First-principles data

Crystal  Space group  System  Method  Remark  Result
splitting of Al(CH$_{3}$)$_{2}$* into Al(CH$_{3}$)* + CH$_{3}$* on the mixed aluminum/rhodium-terminated RhAl(110) surface  -  -  rev-vdW-DF2  this method puts whole depositions too far uphill  ΔE$_{r}$ (each adsorbed species calculated separately) -0.30 eV
iridium acetylacetonate Ir(acac)3 on iridium (111) precovered with boron at 23.6 atoms/nm²  -  1.61 nm² cell, acac: acetylacetonate  r2SCAN+rVV10//rev-vdW-DF2  the same calculation in rev-vdW-DF2 missed its lab check on clean surfaces; the search may have missed a lower arrangement of the layer  adsorption energy, with more negative values meaning stronger binding -1.91 eV; adsorption energy penalty vs. the clean surface (positive = weaker binding) 1.15 eV
thermal ALD of CoSi2 on Si-terminated CoSi2(111) from CoCp(CO)2, then SiH4  -  doses: 10 Pa for 2 s then 100 Pa for 10 s, with 5 s purges  a mean-field microkinetic model on RPBE//rev-vdW-DF2 (worse than guessing on published processes)  this model missed its lab check; growth from the precursor alone may be false; the model has no sink for the precursor's carbon, so any that stays limits growth; no growth of CoSi2; that may be false, as this functional puts deposition too far uphill; not yet steady  net growth per cycle (GPC) of Co at 100 °C 0.00 atoms/nm²; net growth per cycle (GPC) of Si at 100 °C 0.00 atoms/nm²
additional yttrium atom in the amorphous Si$_{3}$N$_{4}$ matrix  -  charge +3, Fermi level at mid-gap, mean over cells' lowest sites  DFT (r2SCAN)  not checked against measurements; a learned potential made the glass; the guest binds to a flaw of the glass in some cells; the glass settled further in some cells  incorporation energy with respect to bulk Y 0.01 eV; incorporation energy relative to an isolated Y atom -4.10 eV
In-Ga-Zn oxide (amorphous, 3:1:2 metal atomic ratio)  -  O atom (of a hydroxyl; neighbours Zn at 1.97 Å (which has 5 O), In at 2.31 Å (5 O), In at 2.34 Å (5 O); H at 0.998 Å; 1.0 Å from the defect) at interstitial H (charge +1; as a hydroxyl; nearest metals Zn at 2.3 Å, Zn at 2.3 Å, In at 2.6 Å, In at 2.9 Å and In at 3.0 Å), 1 eV broadening, energy scale calibrated to ZnO's measured peak  r2SCAN with a full core hole  not checked against measurements; a learned potential made the glass  O K-edge XAS peak cross-section (1st of 4 peaks) 0.86 Mb; O K-edge XAS peak cross-section (peak 2 of 4) 0.97 Mb; peak absorption cross section σ$_{peak}$ at the oxygen K edge (3rd peak out of 4) 1.20 Mb; O K-edge XAS intensity at the top of peak 4 of 4 (as a cross section) 0.33 Mb
Si–Si bond rupture in aqueous medium with F⁻ as the etching species (silicon represented by the cluster Si(SiH$_{3}$)(OH)$_{2}$–SiH$_{3}$)  -  3 further explicit waters, etchant at 1 mol/L, associative path  LC-ωPBE-D3(BJ)/SMD//B3LYP-D4  this method missed its lab check  Gibbs free energy change from the separated reactants to the product complex at 25 °C -70.9 kJ mol⁻¹
GaSb  F-43m  Al substituting for Ga at the (110) antiphase boundary, charge 0  r2SCAN (VASP)  -  relaxation volume at a bulk-like site far from the fault plane 1.4 Å3
gaseous iPrCp  -  name: isopropylcyclopentadienyl radical  ωB97M-V without VV10//ωB97X-D3(BJ)  -  dipole moment 0.71 D
Al$_{2}$O$_{3}$ (amorphous) contacted on both sides by TiN(001)  -  Al atom (bonded to 4 O at 1.79 to 1.82 Å; 2.7 Å into the amorphous Al2O3 from the electrode's outer plane) in a stack  r2SCAN ΔSCF  atoms' shifts narrowly missed their lab check; one small model of the interface; the stack has a lower, rebuilt form; the oxide's binding energies are probably too high  XPS binding energy of Al 2p with respect to the Fermi level, calibrated to a single experimental line 76.10 eV
vapor-phase oxidative addition (OA) step Ru(CH$_{2}$CHCHCH$_{2}$)(CO)$_{2}$ + SiH$_{4}$ → RuH(CH$_{2}$CHCHCH$_{2}$)(SiH$_{3}$)(CO)$_{2}$  -  -  transition-state theory with Eckart tunneling on PW6B95-D3(BJ)//ωB97X-D3(BJ)  the same calculation in ωB97M-V missed its lab check on rates; in ωB97M-V at 300 °C it's limited by collisions, so only an upper bound; a far lower saddle may exist; overstated, as the saddle lies below the reactants; may be far slower at low pressure  log10 k at 100 °C (high-pressure limit, k in cm³ molecule⁻¹ s⁻¹) -9.4; log10 k at 200 °C (high-pressure limit, k in cm³ molecule⁻¹ s⁻¹) -9.3; log10 k at 300 °C (high-pressure limit, k in cm³ molecule⁻¹ s⁻¹) -9.3; log10 k at 400 °C (high-pressure limit, k in cm³ molecule⁻¹ s⁻¹) -9.4
elementary step cyclo[CCCHCHCH]* ⟶ CHCHCHCC* on the Si-terminated (10-12) facet of NbSi$_{2}$  -  -  harmonic transition-state theory on RPBE//rev-vdW-DF2  the surface itself rearranges  log10 k$_{f}$(200 °C) in s⁻¹ -3.2; log10 k$_{f}$(300 °C) in s⁻¹ -0.2; log10 k$_{f}$(400 °C) in s⁻¹ 1.9
a free-standing (101) film of 6 cation layers cut from polar orthorhombic (Pca21) Hf0.5Zr0.5O2  -  polar axis c, Hf and Zr in alternate planes, with 1 × (F⁻ added on the positive face and O replaced by F on the negative face) per 37 Å² cell  r2SCAN+rVV10  not checked against measurements  mean bond length of F bound to 1 cation (at the polarization's negative face) 1.91 Å; mean Bader charge of F bound to 1 cation (at the polarization's negative face) -0.71 e; average bond length of 3-fold coordinated O at the negative polar surface 2.12 Å; mean Bader charge on O atoms coordinated to 3 cations on the negatively poled surface -1.31 e
amorphous Ga-Zn oxide (Ga:Zn = 1:5)  -  Ga atom (neighbours O at 1.80, 1.84, 1.87 and 1.90 Å; nearest metal Zn at 2.69 Å; 2.67 Å from the defect) at an O vacancy holding two H (charge +1; as two H on metals; the missing O was bonded to 2 Ga and 1 Zn; nearest metals Ga at 1.7 Å, Zn at 1.8 Å, Ga at 2.9 Å, Zn at 3.5 Å and Zn at 3.5 Å)  LAK on r2SCAN geometries  a learned potential made the glass; the isotropic part lacks core polarization; this form is never the stable one in HSE06  isotropic hyperfine parameter for ⁶⁹Ga -35.5 MHz; ⁶⁹Ga principal hyperfine coupling (smallest in magnitude) -35.1 MHz; ⁶⁹Ga hyperfine principal value (intermediate in magnitude) -35.2 MHz; ⁶⁹Ga hyperfine coupling A$_{zz}$ (largest-magnitude principal value) -36.2 MHz
an isolated pair of neutral Cl and Rb atoms  -  lowest electronic state found, spin-unrestricted  scalar-relativistic MP2  unlike r2SCAN's  number of unpaired electrons (n$_{α}$ − n$_{β}$) at r = 1.1 Å 0.00
hydroxylated m-HfO$_{2}$(-111) (2.3 terminal OH nm⁻², 2.3 bridging OH nm⁻²)  -  reaction O-H* + MoF6 → O-MoF5* + HF (first ligand exchange), 1.31 nm² cell  ωB97M-V//r2SCAN+rVV10  not checked against measurements; other bonds change too  E$_{ads}$ before reaction (negative = bound) -2.84 eV; reaction energy from separated reactants to separated products -3.03 eV; reaction energy to the adsorbed product state, referenced to the separated reactants, before desorption -2.62 eV
gaseous RuCl2(CO)3  -  10 Pa in 100 Pa of N2  PBE0-D3(BJ)  not checked against measurements  log₁₀ of the equilibrium monomer fraction on a formula-unit basis at 100 °C -6.3; log₁₀ of the equilibrium monomer fraction on a formula-unit basis at 200 °C -3.4; log₁₀ of the equilibrium monomer fraction on a formula-unit basis at 300 °C -1.5; log₁₀ of the equilibrium monomer fraction on a formula-unit basis at 400 °C -0.2
the reaction Co(acac)3* → Co(acac)2* + acac* on Co/Si-terminated CoSi(100)  -  acac: acetylacetonate  harmonic transition-state theory on r2SCAN+rVV10//rev-vdW-DF2  the same calculation in rev-vdW-DF2 missed its lab check on barriers; the energy of spin polarization is rev-vdW-DF2's; may be too high, as its change with spin is borrowed; no saddle, and the path may rise further; the slab's lower magnetic state isn't used  log10 k$_{f}$(200 °C) in s⁻¹ 1.0; log10 k$_{f}$(300 °C) in s⁻¹ 3.2; log10 k$_{f}$(400 °C) in s⁻¹ 4.8; log10 k$_{b}$ (s⁻¹ per site, unit coverages) at 300 °C -10.6; log10 of the reaction probability per gas-surface collision at 300 °C 0.0
wurtzite GaN  P6$_{3}$mc  substitutional arsenic on the nitrogen site paired with a vacancy on the gallium sublattice, charge -2, spin 1/2, about Cs symmetry, nucleus: Ga with 4 N at 1.94 to 1.95 Å, 5.41 Å from the atom with the most spin, mean of 2 alike  r2SCAN on HSE06 geometries  the isotropic part lacks core polarization; in a test radical the isotropic part was over 25% off the all-electron value  ⁶⁹Ga isotropic hyperfine coupling 14.5 MHz; axial hyperfine coupling constant b of ⁶⁹Ga (with A∥ = a + 2b) 1.52 MHz
anatase TiO2  I41/amd  Fe on Ti's site  hybrid DFT (HSE06)  -  shortest Fe–O separation, defect charge +2 1.79 Å; displacement of Fe from the lattice site in charge state +2 0.11 Å; shortest Fe–O separation, defect charge +1 1.84 Å; displacement of Fe from the lattice site in charge state +1 0.00 Å; shortest Fe–O separation, defect charge 0 1.83 Å; displacement of Fe from the lattice site in charge state 0 0.00 Å
antipolar orthorhombic (Pbca) HfO2 with Si on 6.25% of the cation sites, with the dopants filling adjacent cation planes in turn, normal to the polar phase's b axis  -  stress-free, Hf30Si2O64 cell  DFT (r2SCAN)  not checked against measurements  calculated energy gap (counting any defect levels) 4.7 eV
reaction Mo(C6H6)2* → Mo(cyclo[CCHCHCHCHCH])(C6H6)* + H* on Mo(110) precovered with 11.4 O per nm²  -  1.75 nm² cell  optB88-vdW//rev-vdW-DF2  the same calculation in rev-vdW-DF2 missed its lab check on clean surfaces' barriers; the layer rearranges into a higher form than its reference, and a lower one may exist; the layer has a lower arrangement that the search missed; the barrier may be too high, as the path starts above the reactants' lowest state  reverse reaction barrier with respect to separately adsorbed products 2.56 eV
C2/m β-Ga$_{2}$O$_{3}$ with 4.17% Mo-for-Ga substitution (1.6×10²¹ dopants per cm³)  -  periodic array of neutral dopants, site beside 6 O, at the undoped r2SCAN lattice, no spin-orbit coupling  DFT (r2SCAN)  not checked against measurements  calculated mean energy of the lowest majority-spin impurity band in the gap (above the valence band edge) 2.33 eV; calculated bottom of the lowest majority-spin impurity band in the gap (above the valence band edge) 2.29 eV; calculated top of the lowest majority-spin impurity band in the gap (above the valence band edge) 2.36 eV; occupied fraction of the lowest majority-spin defect band in the energy gap 100 %; share on Mo of the lowest majority-spin impurity band in the gap 82 %; share on Mo's neighbors of the lowest majority-spin impurity band in the gap 9 %
gas-phase dissociative ionization e⁻ + c-C4H6F2 → C4H5F2⁺ (SMILES FC1(F)[CH]CC1) (rearranged) + H + 2 e⁻  -  parent molecule: 1,1-difluorocyclobutane  r2SCAN-D4//ωB97X-D3(BJ)  -  reaction threshold energy from thermochemistry at 0 K 11.12 eV
In-Ga-Zn oxide (amorphous, 3:2:1 metal atomic ratio)  -  O atom (bonded to 3 In; 3.01 Å from the defect) at an O vacancy (charge 0; the missing O was bonded to 2 In and 1 Ga; nearest metals In at 1.7 Å, In at 1.8 Å, Ga at 2.4 Å, In at 3.0 Å and Ga at 3.4 Å)  HSE06 on r2SCAN geometries  such values missed their lab check; a learned potential made the glass  oxygen-17 quadrupolar coupling C_Q -3.97 MHz